First-principles data

2H-WS2 (space group P63/mmc), C on S's site, 2H polytype, at the measured lattice, charge -1, C3v symmetry
functional: HSE06
mean C–W distance (defect C to 3 W neighbours): 2.044 Å